Calculated properties

With r²SCAN, we obtain for Sc on Ga's site next to a vacancy of N in wurtzite GaN (P63mc) (net spin 1 μB at charge +2 and 0 μB at charge +1) (remark: one charge would lose its carrier to a band; such barriers missed their lab check, and real ones can be far lower) a height of the crossing point above the initial-state minimum in the configuration coordinate diagram, electron capture at q = +2 of 0.88 eV and a classical hole-capture energy barrier from the crossing of the configuration-coordinate curves, initial charge +1 of 0.25 eV. Calculations on Hf-site Ti in monoclinic hafnium dioxide (net spin 0 μB at charge 0 and 1 μB at charge -1) with DD-r2SCAN (remark: such barriers missed their lab check, and real ones can be far lower) yield a height of the crossing point above the initial-state minimum in the configuration coordinate diagram, electron capture at q = 0 of 0.48 eV and a Marcus activation energy for electron capture by the defect in charge state 0 of 0.50 eV. Calculations on O-site As in beta-gallia (on the O site with 3 Ga neighbours at a mean 1.87 Å, net spin 0 μB at charge +1 and 1 μB at charge 0, in a metastable form at charge 0) with HISS (remark: one charge is never the lowest (negative U); from an extrapolated curve; such barriers missed their lab check, and real ones can be far lower) yield a height of the crossing point above the initial-state minimum in the configuration coordinate diagram, electron capture at q = +1 of 0.15 eV and a Marcus activation energy for electron capture by the defect in charge state +1 of 0.11 eV. With HSE06, we obtain for Al-site Ir in alpha-aluminium oxide (R-3c) (net spin 0 μB at charge 0 and 1 μB at charge -1) (remark: the carrier changes its orbital on the way; from an extrapolated curve; such barriers missed their lab check, and real ones can be far lower) a height of the crossing point above the initial-state minimum in the configuration coordinate diagram, electron capture at q = 0 of 0.00 eV. With HSE06, we obtain for interstitial O in β-Si3N4 (P63/m) (net spin 1 μB at charge -1 and 0 μB at charge -2) (remark: one charge is never the lowest (negative U); the carrier changes its orbital on the way; one vibration describes it poorly; from an extrapolated curve; such barriers missed their lab check, and real ones can be far lower) a classical hole-capture energy barrier from the crossing of the configuration-coordinate curves, initial charge -2 of 0.00 eV. Calculations on Fe on Si's site in alpha-quartz SiO2 (P3221) (net spin 5 μB at charge -1 and 4 μB at charge -2) with HISS (remark: such barriers missed their lab check, and real ones can be far lower) yield a height of the crossing point above the initial-state minimum in the configuration coordinate diagram, electron capture at q = -1 of 0.01 eV and a Marcus activation energy for electron capture by the defect in charge state -1 of 0.01 eV. Calculations on the complex formed by a substitutional Zn impurity and a substitutional C impurity in elemental silicon-I (net spin 1 μB at charge -1 and 0 μB at charge -2) with DD-r2SCAN (remark: the carrier changes its orbital on the way; such barriers missed their lab check, and real ones can be far lower) yield a height of the crossing point above the initial-state minimum in the configuration coordinate diagram, electron capture at q = -1 of 0.15 eV, a Marcus activation energy for electron capture by the defect in charge state -1 of 0.21 eV and a Marcus activation energy for hole capture by the defect in charge state -2 of 0.45 eV. Calculations on a vacancy of Si next to a vacancy of Si in 4H-SiC (P63mc) (on the hexagonal site of Si and the quasi-cubic site of Si, net spin 6 μB at charge -2 and 5 μB at charge -3, in a metastable form at charge -2 and -3) with r²SCAN (remark: the same atoms are lower as another defect; the pair isn't bound at some charges; from an extrapolated curve; such barriers missed their lab check, and real ones can be far lower) yield a height of the crossing point above the initial-state minimum in the configuration coordinate diagram, electron capture at q = -2 of 0.01 eV. With HISS, we obtain for Zr-site Si in baddeleyite (zirconium oxide) (net spin 1 μB at charge +1 and 0 μB at charge 0, in a metastable form at charge 0) (remark: it has rearranged away from the named sites; such barriers missed their lab check, and real ones can be far lower) a height of the crossing point above the initial-state minimum in the configuration coordinate diagram, electron capture at q = +1 of 1.52 eV and a Marcus activation energy for electron capture by the defect in charge state +1 of 1.31 eV.